Compound & Case & Functional & Remark & log10 of the rate constant from the adsorbed state in s⁻¹ at 250 °C \\
\hline
amorphous Si3N4 with 4.3 NH2 and 4.3 NH per nm² & reaction RuO4 → RuO4* (in which the surface's Si-N bond parts) at a full inhibitor layer of butanoic acid (bound by nPrCOOH + NH2* → C4H7O2* + NH3; 4.3 per nm²), less one molecule per cell,, 1.16 nm² cell, gas at 10 Pa & transition-state theory on rev-vdW-DF2//r²SCAN+rVV10 & not checked against measurements; from a constrained structure, not a true saddle; its edge-sharing tetrahedra may be unusually reactive; one patch of a glass that a learned potential made; other bonds change too; the slab has a lower form; with estimated vibrations & -32.2 \\
non-crystalline SiO₂ with 4.1 surface OH groups per square nanometer & reaction O-[C5H13O2Si]* + Hf(NEtMe)4 → O-Hf(NEtMe)3* + [C5H13O2Si]NEtMe (Hf(NEtMe)4 = tetrakis(ethylmethylamido)hafnium) at a full inhibitor layer of trimethoxy(propyl)silane (bound by Si(nPr)(OMe)3 + H* → SiC5H13O2* + CH4O; 2.8 per nm²), less one molecule per cell,, 1.45 nm² cell, gas at 10 Pa & transition-state theory on rev-vdW-DF2//r²SCAN+rVV10 & not checked against measurements; crowded by its periodic images; one patch of a glass that a learned potential made; the slab has a lower form; with estimated vibrations & -14.6 \\
amorphous Al2O3 with 7.2 OH per nm², carrying the product of MoF6 → MoF5* + F* (with one of the surface's O pulled off it and onto the Mo in the product's settled form, so that the unit has no bond to the surface) & reaction MoOF5* + H2 → MoHF5(OH)*, 1.11 nm² cell, gas at 10 Pa & transition-state theory on HSE06-D3(BJ)//r²SCAN+rVV10 & not checked against measurements; one patch of a glass that a learned potential made; the precursor's own reaction is doubtful; the slab has a lower form; with estimated vibrations & -12.2 \\
amorphous HfO2 with 6.7 OH per nm² & reaction Hf(NMe2)4 → HfC8H24N4(H)* (in which the surface's O-H bond parts, with what it took from the surface in brackets; Hf(NMe2)4 = tetrakis(dimethylamido)hafnium) at a full inhibitor layer of bis(dimethylamino)dimethylsilane (bound by SiMe2(NMe2)2 + H* → SiC4H12N* + C2H7N; 1.7 per nm²), less one molecule per cell,, 1.19 nm² cell, gas at 10 Pa & transition-state theory on ωB97M-V//r²SCAN+rVV10 & not checked against measurements; one patch of a glass that a learned potential made; other bonds change too; with estimated vibrations & 9.8 \\
clean Ru(0001) & reaction [C2F3O2]* + HfCp(NMe2)3 → NMe2* + [C2F3O2]Hf(C5H5)(NMe2)2* (HfCp(NMe2)3 = (cyclopentadienyl)tris(dimethylamido)hafnium) at a full inhibitor layer of CF3COOH (bound by CF3COOH → C2O2F3* + ½ H2; 6.3 per nm²), less one molecule per cell,, 1.57 nm² cell, gas at 10 Pa & transition-state theory on rev-vdW-DF2//r²SCAN+rVV10 & not checked against measurements; from a constrained structure, not a true saddle; the adsorbed precursor is ionized, so this holds only at about one per cell; with estimated vibrations & -39.6 \\